crystal & symmetry & case & method & remark & result & observed \\
\hline
monoclinic CdHg$_2$Te$_3$ (cadmium mercury telluride) & C2 & - & GGA-PBE & - & a 7.903 Å; unit-cell edge length b 4.936 Å; c lattice constant 10.56 Å; lattice parameter β (conventional cell) 94.74 deg & - \\
monoclinic GeSi$_5$N$_8$ & Pm & neutral nitrogen vacancy defect (VN) (site 5 of 8), 28-atom supercell & GGA-PBEsol & doubtful & net μ$_{spin}$ per cell 0.500 Bohr magnetons; highest spin magnetic moment among all atomic sites 0.076 Bohr magnetons & - \\
wurtzite aluminum monophosphide(11-20) surface & - & d$_{slab}$ = 15.5 Å & r2SCAN meta-GGA & - & E$_{vac}$ − E$_{CBM}$ 3.7 eV & - \\
InGaO3 & R3c & - & PBE0+D3(BJ) & - & theoretical largest eigenvalue gap in the neighborhood of the Fermi level 4.128 eV; theoretical occupied-unoccupied gap 4.128 eV & InGaO3 (β-Ga2O3 type, C2/m): band gap = 3.3 eV (approximate) \\
cubic VNiSi (vanadium nickel silicide) & F-43m & - & GGA-PBE & - & bulk modulus K 167 GPa & - \\
monoclinic iron arsenide sulfide & P2$_1$/c & - & GGA-PBE & doubtful & shortest interatomic contact 2.197 Å & - \\
monoclinic Sb$_2$As$_2$Se$_3$Te$_3$ & Cm & - & PBE+D3(BJ) & - & a 6.966 Å; unit-cell edge length b 4.027 Å; c lattice constant 19.14 Å & - \\
trigonal Ga$_6$P$_5$As & P3m1 & - & DFT-LDA & doubtful: it includes the strain energy of another functional's geometry & E$_{form}$ -0.4 eV per atom & - \\